Computed values

Crystal; Space group; System; Functional; Remark; Defect formation energy [eV]
monoclinic Mn4O8Sn; C2/m; neutral missing O atom (V_O) (site 1 of 3), 26-atom cell, from the pure elements; TM; "not the ground state; doubtful: it includes the strain energy of another functional's geometry"; 3.6
monoclinic CSe5Y6; C2/m; neutral Se interstitial (Se_i), 36-atom cell, from the pure elements; PET-OMat-S (machine-learned potential); -; 1.4
monoclinic Al3Ga4N8Sc; Cm; neutral Ga on the Al site (Ga_Al) (site 2 of 3), 32-atom cell, from the pure elements; LDA; doubtful: it includes the strain energy of another functional's geometry; 1.9
cubic OSc3Sn; Pm-3m; neutral missing Sn atom (V_Sn), 35-atom cell, from the pure elements; SOGGA; doubtful: it includes the strain energy of another functional's geometry; 3.3